Calculated properties

HfPt4S2Se8 (#164), Li_i^{0} defect, 45-atom supercell, referenced to the pure elements
functional: rVV10
formation energy: -1.50 eV

Nb6Mn3O11 (P-3m1), neutral O vacancy (next to 2 Mn and 2 Nb), 40-atom cell, from the pure elements
functional: r²SCAN+rVV10
remark: not the ground state; doubtful: it includes the strain energy of another functional's geometry
formation energy: 5.84 eV

Ti5Pd3 (#123), Pd_Ti^{0} defect (site 2 of 3), in the titanium-rich limit, using a cell of 32 atoms
functional: r²SCAN
formation energy: 1.49 eV

Sr2Au3Sn4Ge (#115), Ge_Au^{0} defect (5-fold site), 30-atom supercell, referenced to the pure elements
functional: HSE
remark: doubtful: it includes the strain energy of another functional's geometry
formation energy: 1.36 eV

ZrVO4F (C2/m), neutral Zr-on-V antisite, 28-atom cell, from the pure elements
functional: r²SCAN
formation energy: 0.95 eV

NaCdSb (#129), Cd_Sb^{0} defect, 24-atom supercell, referenced to the pure elements
functional: GGA-PBEsol
remark: doubtful
formation energy: 1.14 eV

V12MnAl3 (#47), Vac_V^{0} defect (site 1 of 5), 32-atom supercell, referenced to the pure elements
functional: HSE
remark: doubtful: it includes the strain energy of another functional's geometry
formation energy: 3.09 eV

Rb2Li4SbBi (#25), Li_Sb^{0} defect, 32-atom supercell, referenced to the pure elements
functional: GGA-PBEsol
remark: doubtful
formation energy: 3.61 eV

Ag5PS4Cl2 (Cm), neutral Ag interstitial, 36-atom cell, from the pure elements
functional: WC
remark: doubtful: it includes the strain energy of another functional's geometry
formation energy: 1.35 eV

In3Ga3As2Sb4 (P3m1), neutral In vacancy (site 1 of 3), 36-atom cell, from the pure elements
functional: LDA
remark: doubtful: it includes the strain energy of another functional's geometry
formation energy: 1.95 eV

YScGa2N4 (P2/m), neutral N-on-Sc antisite, 32-atom cell, from the pure elements
functional: OFR2
remark: doubtful: it includes the strain energy of another functional's geometry
formation energy: 6.76 eV

CaLa2Zn (#123), La_Ca^{0} defect, 32-atom supercell, referenced to the pure elements
functional: AM05
remark: doubtful: it includes the strain energy of another functional's geometry
formation energy: 0.12 eV

Ba4SrGaAl5 (#187), V_Al^{0} defect (3-fold site), 33-atom supercell, referenced to the pure elements
functional: WC
remark: doubtful: it includes the strain energy of another functional's geometry
formation energy: 1.26 eV

InAl5N5P (#8), Li_i^{0} defect, 36-atom supercell, referenced to the pure elements
functional: PET-MAD-S 1.6+D3(BJ) (machine-learned potential)
formation energy: 0.31 eV

K2Li2PbO4 (#12), V_Li^{0} defect, 27-atom supercell, referenced to the pure elements
functional: MACE-MPA-0 (machine-learned potential)
formation energy: 2.97 eV

Ca3Ni2Ga3 (#2), V_Ca^{0} defect (14-fold site), 32-atom supercell, referenced to the pure elements
functional: GGA-PBEsol
formation energy: 2.33 eV

Au5In6Sb4 (#1), V_Au^{0} defect (site 5 of 5), 30-atom supercell, referenced to the pure elements
functional: GGA-PBEsol
formation energy: 1.02 eV

CaFe2Ni3 (P6/mmm), neutral Ca interstitial, 36-atom cell, from the pure elements
functional: GGA-PBEsol
formation energy: 0.96 eV

CaZnSi (#194), V_Zn^{0} defect, 54-atom supercell, referenced to the pure elements
functional: r²SCAN+D3(BJ)
formation energy: 1.58 eV

CsCuF3 (#140), V_Cu^{0} defect, 30-atom supercell, referenced to the pure elements
functional: GGA-PBEsol
formation energy: 1.65 eV

RbGaP (C2/m), neutral P interstitial, 36-atom cell, from the pure elements
functional: PET-OMat-S (machine-learned potential)
formation energy: 1.08 eV

LaHfNO2 (#24), V_Hf^{0} defect, 30-atom supercell, referenced to the pure elements
functional: optPBE-vdW
remark: doubtful: it includes the strain energy of another functional's geometry
formation energy: 12.72 eV

CrIr2Rh (I-4m2), neutral Rh vacancy, 32-atom cell, from the pure elements
functional: SCAN+rVV10
remark: doubtful: it includes the strain energy of another functional's geometry
formation energy: 3.08 eV

Rb2NaMnH6 (P-3m1), neutral Mn vacancy, 60-atom cell, from the pure elements
functional: r²SCAN
formation energy: 1.69 eV

NiAl7 (#225), V_Al^{0} defect (next to 10 Al and 2 Ni), in the aluminum-rich limit, using a cell of 64 atoms
functional: GGA-PBEsol
formation energy: 0.85 eV

In2GaAl3Sb6 (#115), V_Sb^{0} defect (site 3 of 3), 24-atom supercell, referenced to the pure elements
functional: GGA-PBEsol
formation energy: 2.68 eV

Ta5RhPt4 (#123), Pt_Rh^{0} defect, 40-atom supercell, referenced to the pure elements
functional: r²SCAN+D3(BJ)-ATM
formation energy: -0.53 eV

Sc5In2Al (#139), Sc_i^{0} defect, 32-atom supercell, referenced to the pure elements
functional: SevenNet-l3i5 (machine-learned potential)
formation energy: 1.43 eV

Cs2LiCoC6N6 (Fm-3m), neutral C vacancy, 32-atom cell, from the pure elements
functional: HSE
formation energy: 2.83 eV

Ba5Ge2Bi (#140), V_Ge^{0} defect, 32-atom supercell, referenced to the pure elements
functional: PET-OMat-S (machine-learned potential)
formation energy: 1.84 eV

NiAsS (P213), neutral S vacancy, 24-atom cell, from the pure elements
functional: BEEF-vdW
formation energy: 1.76 eV

CrCo3 (#194), H_i^{0} defect, in the cobalt-rich limit, using a cell of 24 atoms
functional: r²SCAN
remark: doubtful
formation energy: -5.34 eV